Computed values

Within r2SCAN+rVV10, amorphous (ZrO₂)₀.₆₁₄(Ta₂O₅)₀.₁₃₆(TiO₂)₀.₂₅ (remark: a learned potential made the glass) is found to have an electronic dielectric constant of 4.74 and a static dielectric constant of 23.9.
Within r2SCAN+rVV10, amorphous (La₂O₃)₀.₆₃(Nb₂O₅)₀.₃₇ (remark: a learned potential made the glass) is found to have an electronic dielectric constant of 4.35 and a static dielectric constant of 23.9.
amorphous ZnO–Ga₂O₃–In₂O₃ (83 mol% ZnO, 8.8 mol% Ga₂O₃, 8.2 mol% In₂O₃) was studied in r2SCAN+rVV10 (remark: a learned potential made the glass), where its electronic dielectric constant equals 4.19 and its static dielectric constant equals 13.6.
Within r2SCAN+rVV10, amorphous (Nb₂O₅)₀.₄₄₉(TiO₂)₀.₃₃₃(ZrO₂)₀.₂₁₇ (remark: a learned potential made the glass) is found to have an electronic dielectric constant of 4.72 and a static dielectric constant of 26.3.